DFT results

At the DFT (LDA) level, a (110) slab of InPdRhY (#216) (film 9.4 angstroms in thickness) shows a near-Fermi-level density of states (DOS, window half-width ≈ 0.2 eV) of 0.528 states/eV per atom.
At the r²SCAN+D3(BJ) level, the neutral point defect Se_i in Pt3TeS2Se3 (#156) (supercell size: 36 atoms, reference: pure elements) shows a defect formation enthalpy ΔHf of 1.9 eV.
At the DFT (PBEsol) level, the point defect Ga_Al (site 3 of 3) in Al8CoLa2 (#65) (1 out of 24) shows a ΔE_sub of -0.1 eV.
According to DFT (r2SCAN), the point defect S_O (4-fold site) in Bi3LuO6 (#148) (1 out of 24) has a lattice parameter a of 10.37 Å, a c-axis length of 11.17 Å, an average nearest-neighbor distance at the 4-coordinate dopant site of 2.782 Å and a relative variation of the volume per atom of 3.768 %.
At the rVV10 level, Co substituting for Te in hexagonal GaTe (P63/mmc) (1 in 16) shows a ΔE_sub of 3.2 eV.
According to hybrid DFT (HSE06), Nb substituting for Sc in Mg6LaSc (P4/mmm) (1 in 4) has a near-Fermi-level density of states (DOS, window half-width ≈ 0.4 eV) of 0.446 states/eV per atom.
According to DFT (r2SCAN), Ti2Ni3 (C2/m) has a lattice parameter a of 8.182 Å, a lattice parameter b of 3.579 Å, a c-axis length of 5.843 Å, a density of 7.207 g/cm^3, a mean nearest-neighbour distance of 2.467 Å and an average nearest-neighbor distance around Ti (CN = 12) of 2.629 Å.
At the hybrid DFT (HSE06) level, a (11-20)-oriented slab of magnesium carbodiimide (MgCN2) (approx. thickness 8 Å, Cd instead of the outermost Mg) shows an electron affinity (EA) of 1.9 eV.
According to DFT (PBEsol), the (10-10) surface of LaVN2 (P3121) (11.2 Å film) has a near-Fermi-level density of states (DOS, window half-width ≈ 0.2 eV) of 0.596 states/eV per atom, an electron spin polarization in an energy window around EF of -2.06 % and a largest local magnetic moment (spin contribution) of 0.580 μB.
According to HISS, a (010) slab of AlWO4 (#14) (film 9.0 angstroms in thickness) (remark: doubtful) has a computed E_gap of 0.5 eV.
At the PET-OMat-S (machine-learned potential) level, In3Fe (#136) shows a cell volume per atom of 21 Å³/atom.
According to DFT (LDA), the (100) surface of PdCo2Ge2 (P4/mbm) (13.6 Å film) has a near-Fermi-level density of states (DOS, window half-width ≈ 0.2 eV) of 0.750 states/eV per atom, an electron spin polarization in an energy window around EF of -16.44 % and a largest local magnetic moment (spin contribution) of 1.218 μB.